Calculated properties

Within r2SCAN+rVV10, an unsupported 8-cation-layer (011) slab cleaved from ferroelectric o-ZrO$_2$ (Pca21) (polar c axis, 2 O replaced with F (2 F per O) on each face of a 38 Å² surface cell) (remark: not checked against measurements; includes the effect of the field from its faces' net charge; it may have no barrier to the lower form; only metastable) is found to have an excess energy normalised to surface area, averaged over both sides, taking the crystal and free HF and H$_2$O at 0 K as zero of -0.171 J m-2, an E − E$_{ref}$ (ref.: bulk monoclinic P21/c with isolated HF and H$_2$O at 0 K) of -15.8 meV per cation and a relative energy (vs. this slab's lowest-energy structure found) of 11 meV per cation.

Within one-shot HSE06 on r2SCAN+rVV10 orbitals and geometries, a free-standing (110) film of 6 cation layers cut from tetragonal (P42/nmc) HfO2 (indexed on a 3.6 × 3.6 × 5.2 Å cell, with 1 × (O replaced by NH) on each face per 26 Å² cell) (remark: not checked against measurements; the film left that phase as it relaxed, and what it became depends on the search) is found to have an excess energy normalised to surface area, averaged over both sides, taking the crystal and free NH$_3$ and H$_2$O at 0 K as zero of 1.875 J m-2 and an E − E$_{ref}$ (ref.: bulk monoclinic P21/c with isolated NH$_3$ and H$_2$O at 0 K) of 662.6 meV per cation.